First-principles data

bcc V(100) on a rocksaline MgMoN2(0001) substrate, coincidence cell 3 / r2SCAN+rVV10 / minimum interfacial distance 2.79 Å / interface dipole potential step ΔV 0.475 eV
orthorhombic GeSe(100)/half-Heusler YPtSb(110) heterostructure / r2SCAN+rVV10 with HSE06 band edges / valence band offset Ev(GeSe) − Ev(YPtSb) -1.01 eV / conduction band offset Ec(GeSe) − Ec(YPtSb) -0.316 eV
rock-salt MgO(100)/PbFCl-type CaHBr(001) heterostructure / r2SCAN+rVV10 with HSE06 band edges / valence band offset Ev(MgO) − Ev(CaHBr) 0.863 eV / conduction band offset Ec(MgO) − Ec(CaHBr) 2.40 eV
cubic RbBr(100) on a rhombohedral IrF3(10-11) substrate / r2SCAN+rVV10 / work of separation W_sep 0.627 J/m^2 / minimum interfacial distance 2.44 Å / interface dipole potential step ΔV -4.10 eV
W(110)/ZnAl2O4(001) (spinel structure) / r2SCAN+rVV10 / interface distance d_int 2.28 Å
Rh(111)/MgTiO3(0001) (ilmenite structure) / r2SCAN+rVV10 with HSE06 band edges / φBn 2.16 eV
cubic Ag3PO4(100)/cubic PbSe(100) heterostructure, coincidence cell 2 / r2SCAN+rVV10 with HSE06 band edges / valence band offset Ev(Ag3PO4) − Ev(PbSe) -1.10 eV / conduction band offset Ec(Ag3PO4) − Ec(PbSe) 0.357 eV
cubic VN(100) on a cubic Cs2PtCl6(100) substrate / r2SCAN+rVV10 / minimum interfacial distance 3.01 Å / interface dipole potential step ΔV 0.0912 eV
F-43m LuNiSb(110) on P42/mnm SnO2(110) / r2SCAN+rVV10 with HSE06 band edges / valence band offset Ev(LuNiSb) − Ev(SnO2) 3.48 eV / conduction band offset Ec(LuNiSb) − Ec(SnO2) 0.969 eV
Fm-3m Ag(111) on P3121 AlAsO4(01-12), fit 3 / r2SCAN+rVV10 / minimum interfacial distance 2.21 Å
hexagonal LiPd(10-11)/trigonal CaSb2O6(11-20) Schottky contact / r2SCAN+rVV10 with HSE06 band edges (remark: this method failed a lab check: a barrier's change between two metals on one substrate) / φBn 1.63 eV / φBp 3.17 eV
Ge1−xSnx (x = 0.0625)–MgS0.75Se0.125Te0.125 heterointerface, coherently strained to (110)-oriented In0.3125Ga0.6875As / HSE06 + spin-orbit coupling / valence band offset Ev(Ge0.9375Sn0.0625) − Ev(MgS0.75Se0.125Te0.125) 2.42 eV / calculated Eg(Ge0.9375Sn0.0625) 0.181 eV / calculated Eg(MgS0.75Se0.125Te0.125) 3.34 eV
fcc Pt(111) on a tetragonal HfO2(100) substrate, coincidence cell 4 / r2SCAN+rVV10 (remark: this method failed a lab check: work of separation) / work of separation W_sep 1.46 J/m^2
AlxGa1−xN (x = 0.1875)–AlxGa1−xN (x = 0.25) heterointerface, coherently strained to (10−10)-oriented Al0.1875Ga0.8125N / HSE06 + spin-orbit coupling / conduction band offset Ec(Al0.25Ga0.75N) − Ec(Al0.1875Ga0.8125N) 0.0649 eV / calculated Eg(Al0.1875Ga0.8125N) 3.62 eV / calculated Eg(Al0.25Ga0.75N) 3.74 eV
rhombohedral NaLuS2(0001) on a hexagonal MoSe2(0001) substrate / r2SCAN+rVV10 / work of separation W_sep 0.295 J/m^2 / minimum interfacial distance 2.83 Å / interface dipole potential step ΔV -1.23 eV
amorphous SiO2/HfO2 with a mixed-oxide dipole layer (50% Nd, 50% Sm) / DFT (r2SCAN) (remark: a learned potential made the glass) / change in threshold voltage -0.562 V / thickness gain 2.79 Å / energy difference ΔE per cation relative to the parent oxide crystal -0.249 eV